Simulation summary

B1WC predicts that MnO (manganese(II) oxide) (space group No. 8) (P = 8 GPa) has a total magnetic moment per atom of 0.00 μB/atom.
r2SCAN predicts that FeO6RuSb2 (space group No. 123) has a total magnetic moment per atom of 0.63 μB/atom.
BEEF-vdW predicts that Fe5Pb (space group No. 164) (using the Fe5Ge cell parameters) has a total magnetic moment per atom of 1.85 μB/atom.
r²SCAN+rVV10 predicts that Cl12NiTa2 (space group No. 2) (-1.2% uniaxial deformation along [100]) has a total magnetic moment per atom of 0.13 μB/atom.
vdW-DF2 gives Co3FeNi4 (space group No. 71) (using the FePt3Ni4 cell parameters) a total magnetic moment per atom of 1.33 μB/atom.
HSE06 gives Co6PtNi (space group C2/m) (-1.2% uniaxial strain along [100]) a total magnetic moment per atom of 1.63 μB/atom.
PBEsol+SOC predicts that pyrite-type nickel fluoride (↑↑↓↓ spin order) has a total magnetic moment per atom of 0.00 μB/atom.
HSE12 predicts that MnNb2O6 (manganese niobate) (space group No. 136) (using the CuNb2O6 cell parameters) has a total magnetic moment per atom of 0.56 μB/atom.
LDA predicts that AlFe3Ta2 (space group No. 123) has a total magnetic moment per atom of 0.15 μB/atom.
MS-PBEl predicts that Fe3Ni2Pt (space group No. 156) (using the Ru3PtNi2 cell parameters) has a total magnetic moment per atom of 1.75 μB/atom.
vdW-DF-cx predicts that Cd6Mo (space group No. 225) has a total magnetic moment per atom of 0.02 μB/atom.
r²SCAN+rVV10 gives Br6Li2Ru (space group No. 148) a total magnetic moment per atom of 0.22 μB/atom.
LDA predicts that CsMnCl3 (cesium manganese chloride) (space group No. 221) (-1.5% (001) biaxial strain) has a total magnetic moment per atom of 0.00 μB/atom.
HSE06 predicts that FePt2 (space group No. 141) (AFM, alternating (110) planes) has a total magnetic moment per atom of 0.00 μB/atom.
rVV10 gives Mo3Se4 (space group R-3m) (remark: not the ground state) a total magnetic moment per atom of 1.14 μB/atom.
OFR2 predicts that ZrNi6Zn (space group P-6m2) has a total magnetic moment per atom of 0.06 μB/atom.